rev-vdW-DF2 predicts that the band of the bend of OH bonded to Al (mixed with the torsion of OH2 bonded to Al; the higher in wavenumber of 2 such; 5 modes per cell) on AlN(0001), with OH on three in four of the top Al atoms and H2O on the rest (1.0 nm² cell) (remark: the slab has an unscreened polarization field) has a harmonic vibrational frequency (intensity-weighted average) of 916 cm⁻¹.
r2SCAN+rVV10 gives wurtzite Al0.75Sc0.25N with Mg on 2.08% of the cation sites and Zr on 2.08% of the cation sites (stress-free, one quasi-random Al34Sc12ZrMgN48 cell) (remark: not checked against measurements) an a lattice parameter of 3.236 Å and a unit-cell parameter c of 5.010 Å.